Hf4ZrMnSb2 [I4/mcm]
functional: r²SCAN
NN Hf–Mn separation: 2.75 Å
minimum Zr–Zr interatomic distance: 2.76 Å
NN Zr–Sb separation: 2.91 Å

Sc4Hf2Sn3N3 [C2/c]
functional: r²SCAN
NN Hf–N separation: 2.21 Å
NN Sc–N separation: 2.25 Å
NN Sc–Sn separation: 3.05 Å

RbCmW2O8 [C2/c]
functional: r²SCAN
NN W–O separation: 1.78 Å
shortest Cm–O bond length: 2.36 Å
NN Rb–O separation: 2.91 Å

CH6CdCl3N3 [Pnma]
functional: r²SCAN+rVV10
NN N–H separation: 1.01 Å
NN C–N separation: 1.33 Å
NN H–Cl separation: 2.29 Å
NN Cd–Cl separation: 2.63 Å